First-principles data

## Na2AgCl3 (I4/mmm, #139)
PET-MAD-S 1.6 (machine-learned potential) results
compression modulus: 35 GPa

## CaLa4Au5 (P4/mmm, #123)
PBEsol results
compression modulus: 66 GPa

## CaMnNiP2 (I-4m2, #119)
r2SCAN results
remark: doubtful: it relaxed to a cell whose proportions differ from the given one's by over 8%
compression modulus: 91 GPa

## InB4N4P (R3m)
MACE-MPA-0 (machine-learned potential) results
remark: doubtful: it relaxed to a cell whose proportions differ from the given one's by over 8%
compression modulus: 189 GPa

## RhSbSe4 (C2/m, #12)
rVV10 results
compression modulus: 42 GPa

## ScHfNi (Pnma, #62)
PET-OMat-S (machine-learned potential) results
compression modulus: 97 GPa

## Hf5ZrVN7 (R3m, #160)
SevenNet-0 (machine-learned potential) results
remark: not the ground state
compression modulus: 267 GPa

## ZnNbF6 (R-3, #148)
PBEsol results
compression modulus: 18 GPa

## Cu2Sb2SeSTe2 (P2/m, #10)
MACE-MPA-0+D3(BJ) (machine-learned potential) results
compression modulus: 43 GPa

## RbKBa4Bi2O10 (C2/m)
MACE-MPA-0 (machine-learned potential) results
compression modulus: 64 GPa

## Ca4HfPtO8 (P2/m)
r2SCAN results
compression modulus: 136 GPa

## IrAu8 (I4/mmm)
PBEsol results
compression modulus: 191 GPa

## LaAlB2O6 (R-3, #148)
SevenNet-0+D3(BJ) (machine-learned potential) results
compression modulus: 146 GPa

## CaAu2In (P6_3/mmc, #194)
SevenNet-l3i5 (machine-learned potential) results
compression modulus: 64 GPa

## Y3IrPd2Al3 (P-62m)
PBEsol results
compression modulus: 109 GPa

## Cu5AgSn2Sb2 (Pm, #6)
PET-OMat-S (machine-learned potential) results
compression modulus: 80 GPa

## Ta3Au2 (I4/mmm, #139)
EAM (force field) results
remark: doubtful: it relaxed to a cell whose proportions differ from the given one's by over 8%
compression modulus: 159 GPa

## BaCuSbTe3 (P2_1/m, #11)
PBEsol results
compression modulus: 34 GPa

## ZnIn2SeS3 (Cm, #8)
PET-OMat-S (machine-learned potential) results
compression modulus: 38 GPa

## CaPdAlSi2 (I-4m2)
PBEsol results
compression modulus: 102 GPa

## Sn2Ge3SiC2 (Pm, #6)
PET-OMat-S (machine-learned potential) results
compression modulus: 56 GPa

## LuO2 (C2/m)
r2SCAN results
compression modulus: 174 GPa

## TaAg8 (I4/mmm, #139)
PET-OMAD-S (machine-learned potential) results
compression modulus: 125 GPa

## SrMn2Si2 (Fmmm, #69)
SevenNet-l3i5 (machine-learned potential) results
compression modulus: 62 GPa